bare Ge(001)-(2×1) surface, biaxial strain −3.0%, reaction SiH3CH3(g) → SiH2CH3* + H* (dissociative adsorption) at the two atoms of one dimer (bare Ge and bare Ge), in-plane supercell area 2.41 nm²
functional: r2SCAN+rVV10
length of the new Si-Ge bond in the product: 2.37 Å
length of the new H-Ge bond in the product: 1.54 Å

otherwise H-terminated Si(001)-(2×1) with rebonded SB steps, reaction SiHCl3(g) → SiHCl2* + Cl* (dissociative adsorption; SiHCl2 goes to the Ge atom and Cl to the Si atom) at two neighbouring rebonded atoms at a step's foot (bare Si and bare Ge), in-plane supercell area 4.73 nm²
functional: r2SCAN+rVV10
length of the new Si-Ge bond in the product: 2.38 Å
length of the new Cl-Si bond in the product: 2.08 Å